{"formula": "Zr2BTe", "sg": "P6_3/mmc, #194", "xc": "PBE", "transport spin polarization (negative if minority spins dominate) [%]": 0.0}
{"formula": "Y2Tl3O2", "sg": "P4/nmm", "xc": "r2SCAN+rVV10", "transport spin polarization (negative if minority spins dominate) [%]": 0.0, "Fermi velocity (RMS average) [10⁵ m/s]": 8.76, "resistivity–mean free path product [10⁻¹⁶ Ω m²]": 17.6, "(ρλ)_min (best transport axis) [10⁻¹⁶ Ω m²]": 11.8, "largest principal value of the plasma frequency tensor [eV]": 6.40, "plasma frequency anisotropy (ωp,max − ωp,min) [eV]": 5.94}
{"formula": "Ni16Mg6P7", "sg": "Fm-3m, #225", "xc": "r2SCAN", "transport spin polarization (negative if minority spins dominate) [%]": 0.0, "lowest plasma frequency ωp along any direction [eV]": 3.45, "largest principal value of the plasma frequency tensor [eV]": 3.45, "resistivity–mean free path product [10⁻¹⁶ Ω m²]": 16.8, "(ρλ)_min (best transport axis) [10⁻¹⁶ Ω m²]": 16.8, "ρ × λ (worst-case axis) [10⁻¹⁶ Ω m²]": 16.8}
{"formula": "NaGe", "sg": "Cmcm, #63", "xc": "r2SCAN", "transport spin polarization (negative if minority spins dominate) [%]": 0.0}
{"formula": "CuHoSb2", "sg": "P4/nmm, #129", "xc": "r2SCAN+rVV10", "transport spin polarization (negative if minority spins dominate) [%]": 0.0, "Fermi velocity (RMS average) [10⁵ m/s]": 9.10, "lowest plasma frequency ωp along any direction [eV]": 2.71, "resistivity–mean free path product [10⁻¹⁶ Ω m²]": 18.6, "(ρλ)_min (best transport axis) [10⁻¹⁶ Ω m²]": 14.3, "ρ × λ (worst-case axis) [10⁻¹⁶ Ω m²]": 45.7}
{"formula": "SnCdNi3S2", "sg": "R-3m, #166", "xc": "r2SCAN", "transport spin polarization (negative if minority spins dominate) [%]": 0.0}
{"formula": "CsPd5BiS2", "sg": "P4/mmm", "xc": "r2SCAN+rVV10", "transport spin polarization (negative if minority spins dominate) [%]": 0.0, "Fermi velocity (RMS average) [10⁵ m/s]": 5.45, "lowest plasma frequency ωp along any direction [eV]": 0.63, "resistivity–mean free path product [10⁻¹⁶ Ω m²]": 20.5, "(ρλ)_min (best transport axis) [10⁻¹⁶ Ω m²]": 13.9, "ρ × λ (worst-case axis) [10⁻¹⁶ Ω m²]": 443.4}
{"formula": "RhTiP", "sg": "Pnma, #62", "xc": "r2SCAN", "transport spin polarization (negative if minority spins dominate) [%]": 0.0, "lowest plasma frequency ωp along any direction [eV]": 1.04, "largest principal value of the plasma frequency tensor [eV]": 1.20, "resistivity–mean free path product [10⁻¹⁶ Ω m²]": 95.8, "(ρλ)_min (best transport axis) [10⁻¹⁶ Ω m²]": 87.3, "ρ × λ (worst-case axis) [10⁻¹⁶ Ω m²]": 110.3}